{"compound": "rhombohedral In6GaAlP8", "space_group": "R3m, #160", "method": "r2SCAN meta-GGA", "electron effective mass m* [m_e]": 0.13}
{"compound": "trigonal KNaZn2As2", "space_group": "P-3m1, #164", "method": "DFT (PBEsol)", "electron effective mass m* [m_e]": 0.05}
{"compound": "trigonal MgZn2F6", "space_group": "P-31m, #162", "method": "vdW-DF-cx", "electron effective mass m* [m_e]": 0.48}
{"compound": "rhombohedral CdZn3O4", "space_group": "R-3m, #166", "method": "DFT (PBEsol)", "remark": "doubtful: the gap is so narrow that the bands may be inverted", "electron effective mass m* [m_e]": 0.15}
{"compound": "tetragonal ScIn4N5", "space_group": "I4/m, #87", "method": "TASK", "electron effective mass m* [m_e]": 0.17}
{"compound": "rhombohedral Pb2TeCl2", "space_group": "R-3m, #166", "method": "r2SCAN+rVV10", "electron effective mass m* [m_e]": 0.25}
{"compound": "rhombohedral Mg2NBr", "space_group": "R-3m, #166", "method": "DFT (PBEsol)", "electron effective mass m* [m_e]": 0.19}
{"compound": "monoclinic CaAuO2", "space_group": "C2/m, #12", "method": "r2SCAN meta-GGA", "electron effective mass m* [m_e]": 0.40}
{"compound": "monoclinic Mo4SSe5Te2", "space_group": "Pm, #6", "method": "r2SCAN+SOC", "remark": "doubtful", "electron effective mass m* [m_e]": 0.62}
{"compound": "K2LiAgThO4", "space_group": "Cm", "method": "r2SCAN+D4", "electron effective mass m* [m_e]": 0.80}
{"compound": "tetragonal Zr3Pd4Sb4", "space_group": "I-42m, #121", "method": "r2SCAN meta-GGA", "electron effective mass m* [m_e]": 0.55}
{"compound": "monoclinic BeCu2Br3Cl", "space_group": "Cm, #8", "method": "r2SCAN meta-GGA", "electron effective mass m* [m_e]": 0.30}